## PrRhIn4 (space group Cmcm)
r²SCAN+rVV10 results
mass per unit volume: 8.46 g/cm^3
ΔE vs. competing phases: 4 meV per atom
density of states at the Fermi energy: 0.31 per eV per atom

## BiSb3Te6 (space group R3m)
rev-vdW-DF2 results
mass per unit volume: 6.68 g/cm^3
ΔE vs. competing phases: -1 meV per atom

## Ga$_2$Hg$_5$Te$_8$ (space group I-4m2)
r²SCAN+rVV10 results
mass per unit volume: 7.24 g/cm^3
ΔE vs. competing phases: 5 meV per atom
cohesive energy E$_c$: 2.23 eV per atom
measured: Ga2Hg5Te8 (sphalerite type, F-43m): density 7.3305 g/cm³ (X-ray density)

## Ga$_3$Se$_4$ (space group Fd-3m)
DFT (r2SCAN) results
mass per unit volume: 5.52 g/cm^3
ΔE vs. competing phases: 200 meV per atom
cohesive energy E$_c$: 3.16 eV per atom
density of states at the Fermi energy: 0.25 per eV per atom

## CdHgMg$_2$S$_4$ (space group I-42m)
r²SCAN+rVV10 results
mass per unit volume: 4.28 g/cm^3
ΔE vs. competing phases: 43 meV per atom
cohesive energy E$_c$: 3.30 eV per atom

## SiN$_2$H$_4$F$_2$ (space group C2/m)
r²SCAN+D4 results
mass per unit volume: 2.42 g/cm^3
ΔE vs. competing phases: -3 meV per atom

## ZrNi4Zn (space group F-43m)
DFT (r2SCAN) results
mass per unit volume: 8.61 g/cm^3
ΔE vs. competing phases: -24 meV per atom
cohesive energy E$_c$: 4.68 eV per atom
density of states at the Fermi energy: 0.55 per eV per atom

## NiBiIO$_6$ (space group P-31c)
r²SCAN+U results
mass per unit volume: 7.01 g/cm^3
ΔE vs. competing phases: -74 meV per atom